{"compound": "InGaZnO4 in a low-density amorphous state at 4.75 g/cm³", "system": "O atom (bonded to 1 In and 2 Ga; 3.91 Å from the defect) at an O vacancy holding one H (charge -1; as H on metal; the missing O was bonded to 1 In and 3 Zn; nearest metals Zn at 1.7 Å, In at 2.0 Å, Zn at 2.3 Å, Zn at 3.1 Å and Zn at 3.2 Å)", "method": "r2SCAN", "remark": "such values missed their lab check; a learned potential made the glass; it may ionize in a larger cell; metals trap two of the electrons, and in HSE06 such forms are almost never as stable as charge +1", "¹⁷O QCC (C_Q) [MHz]": 5.02, "EFG asymmetry parameter η": 0.59}